crystal  case  method  remark  result
cubic SrTiO3 (Pm-3m) doped with Ta on 12.5% of the Ti sites (2.1×10²¹ cm⁻³)  periodic array of neutral dopants, at the undoped r2SCAN lattice, no spin-orbit coupling  DFT-r2SCAN  not checked against measurements; forms that distort the whole host were lower  Fermi level above the conduction band edge (undoped host with as many electrons in jellium) 0.227 eV
InSb (F-43m) with Sn on 3.12% of the In sites (4.5×10²⁰ cm⁻³)  periodic array of neutral dopants, at the undoped r2SCAN+rVV10 lattice, no spin-orbit coupling  DFT-r2SCAN  not checked against measurements  Fermi level above the conduction band edge (undoped host with as many electrons in rigid bands) 0.942 eV; density of states at the Fermi level (undoped host with as many electrons in rigid bands) 2.6e+21 per eV per cm³
Se-doped BAs (F-43m, 6.25% of As sites substituted, 2.3×10²¹ cm⁻³)  periodic array of neutral dopants, at the undoped r2SCAN lattice, no spin-orbit coupling  DFT-r2SCAN  not checked against measurements  Fermi level above the conduction band edge (undoped host with as many electrons in jellium) 0.442 eV
In-site-doped InSb (F-43m) with 4.5×10²⁰ Si atoms per cm³ (3.12% of that sublattice)  periodic array of neutral dopants, at the undoped r2SCAN+rVV10 lattice, no spin-orbit coupling  TASK on r2SCAN geometries  not checked against measurements; the sampled k-points may miss some valleys  Fermi level above the conduction band edge (undoped host with as many electrons in jellium) 0.991 eV
MgZnO2, Pmc2₁ phase, with 6.25% of Mg replaced by Ga (1.3 × 10^21 cm^-3)  ordered alloy, periodic array of neutral dopants, at the undoped r2SCAN lattice, no spin-orbit coupling  DFT-r2SCAN  not checked against measurements  Fermi level above the conduction band edge (undoped host with as many electrons in rigid bands) 1.096 eV; density of states at the Fermi level (undoped host with as many electrons in rigid bands) 2.3e+21 per eV per cm³
cubic SrTiO3 (Pm-3m) doped with F on 2.08% of the O sites (1.0×10²¹ cm⁻³)  periodic array of neutral dopants, at the undoped r2SCAN lattice, no spin-orbit coupling  TASK on r2SCAN geometries  not checked against measurements; forms that distort the whole host were lower  Fermi level above the conduction band edge (undoped host with as many electrons in rigid bands) 0.137 eV; density of states at the Fermi level (undoped host with as many electrons in rigid bands) 1.5e+22 per eV per cm³
Ce-doped α-Ga2O3 (space group R-3c), 1.56% Ce on the Ga sublattice, 6.5×10²⁰ cm⁻³  periodic array of neutral dopants, at the undoped r2SCAN lattice, no spin-orbit coupling  TASK on r2SCAN geometries  not checked against measurements; dopant states pin the Fermi level, so the carrier count is an estimate  Fermi level above the conduction band edge 0.277 eV
heavily phosphorus-doped SnO2 (P42/mnm) with 2.08% tin-site substitution (5.7×10²⁰ cm⁻³)  periodic array of neutral dopants, at the undoped r2SCAN lattice, no spin-orbit coupling  LAK on r2SCAN geometries  not checked against measurements  Fermi level above the conduction band edge (undoped host with as many electrons in jellium) 0.862 eV
hexagonal ZnO (P63mc) with As substituting for 2.78% of the Zn atoms (1.2×10²¹ cm⁻³)  periodic array of neutral dopants, at the undoped r2SCAN lattice, site symmetry m, no spin-orbit coupling  LAK on r2SCAN geometries  not checked against measurements; another form is close in energy, and other methods may prefer it  Fermi level above the conduction band edge (undoped host with as many electrons in jellium) 1.185 eV
Si3Ge (space group P-4m2) in which Bi replaces 3.12% of the Ge atoms (3.8×10²⁰ cm⁻³)  ordered alloy, periodic array of neutral dopants, at the undoped r2SCAN lattice, no spin-orbit coupling  HSE06 on r2SCAN geometries  not checked against measurements; the sampled k-points may miss some valleys  Fermi level above the conduction band edge (undoped host with as many electrons in jellium) 0.301 eV
Sn-doped AlP (F-43m, 6.25% of Al sites substituted, 1.5×10²¹ cm⁻³)  periodic array of neutral dopants, at the undoped r2SCAN lattice, no spin-orbit coupling  HSE06 on r2SCAN geometries  not checked against measurements  Fermi level above the conduction band edge (undoped host with as many electrons in rigid bands) 0.534 eV; density of states at the Fermi level (undoped host with as many electrons in rigid bands) 5.2e+21 per eV per cm³
Se-substituted 3C-SiC (F-43m) at a doping level of 3.0×10²¹ atoms/cm³ (6.25% of C lattice positions)  periodic array of neutral dopants, at the undoped r2SCAN lattice, no spin-orbit coupling  DFT-r2SCAN  not checked against measurements  Fermi level above the conduction band edge (undoped host with as many electrons in jellium) 1.413 eV
Te-site-doped CdTe (F-43m) with 2.3×10²⁰ Br atoms per cm³ (1.56% of that sublattice)  periodic array of neutral dopants, at the undoped r2SCAN+rVV10 lattice, no spin-orbit coupling  TASK on r2SCAN geometries  not checked against measurements  Fermi level above the conduction band edge 0.641 eV
Re-doped InGaZnO4 (R3m, 11.1% of Zn sites substituted, 1.4×10²¹ cm⁻³)  crystal with Ga and Zn in separate layers, periodic array of neutral dopants, at the undoped r2SCAN lattice, site symmetry 1, no spin-orbit coupling  LAK on r2SCAN geometries  not checked against measurements; another form is close in energy, and other methods may prefer it  Fermi level above the conduction band edge (undoped host with as many electrons in jellium) 1.312 eV
Zn2SnO4 (P4122) with 12.5% Al substitution for Zn (3.1×10²¹ cm⁻³)  periodic array of neutral dopants, site beside 6 O, at the undoped r2SCAN lattice, no spin-orbit coupling  DFT-r2SCAN  not checked against measurements  Fermi level above the conduction band edge (undoped host with as many electrons in rigid bands) 1.912 eV; density of states at the Fermi level (undoped host with as many electrons in rigid bands) 3.6e+21 per eV per cm³
lutetium-doped P6₃mc ZnO with 1.39% substitution on the zinc sublattice (5.9×10²⁰ dopant atoms/cm³)  periodic array of neutral dopants, at the undoped r2SCAN lattice, no spin-orbit coupling  LAK on r2SCAN geometries  not checked against measurements  Fermi level above the conduction band edge 0.825 eV